{"formula": "NaAlSnP2", "sg": "No. 160", "xc": "HSE06", "calculated band-gap energy [eV]": 1.5}
{"formula": "Ba7Ir2O13", "sg": "No. 5", "xc": "r2SCAN", "calculated band-gap energy [eV]": 0.9}
{"formula": "AuSb16F47", "sg": "No. 1", "case": "no spin", "xc": "optB86b-vdW", "calculated band-gap energy [eV]": 2.5}
{"formula": "Al4B6O15", "sg": "No. 146", "xc": "HSE06", "calculated band-gap energy [eV]": 7.8}
{"formula": "ZnGa2Se2S2", "sg": "No. 111", "xc": "QSGW", "calculated band-gap energy [eV]": 3.4}
{"formula": "Be4PoTe3", "sg": "Pmn21", "xc": "HSE06", "calculated band-gap energy [eV]": 2.6}
{"formula": "Ta3In3C2", "sg": "No. 164", "xc": "r2SCAN", "calculated band-gap energy [eV]": 0.0}
{"formula": "NaSnSb2", "sg": "No. 122", "xc": "r2SCAN", "calculated band-gap energy [eV]": 0.0}
{"formula": "CuIn4Nb5O20", "sg": "No. 2", "xc": "HSE06", "calculated band-gap energy [eV]": 1.8}
{"formula": "Ge2ClF3", "sg": "No. 19", "xc": "HSE06", "calculated band-gap energy [eV]": 5.0}
{"formula": "ScOs5Al7", "sg": "I4mm", "xc": "r2SCAN", "calculated band-gap energy [eV]": 0.0}
{"formula": "Ta2AlSi2", "sg": "No. 127", "xc": "r2SCAN", "calculated band-gap energy [eV]": 0.0}
{"formula": "Mg2Ti3Ta4N9", "sg": "R-3m", "xc": "r2SCAN", "calculated band-gap energy [eV]": 0.0}
{"formula": "MgBeSiO4", "sg": "R3", "case": "no spin", "xc": "r2SCAN", "calculated band-gap energy [eV]": 5.7}
{"formula": "Ca4TiGe3O12", "sg": "No. 148", "xc": "r2SCAN", "calculated band-gap energy [eV]": 4.0}
{"formula": "Cd2SeS", "sg": "I41/amd", "xc": "HSE06", "calculated band-gap energy [eV]": 0.7}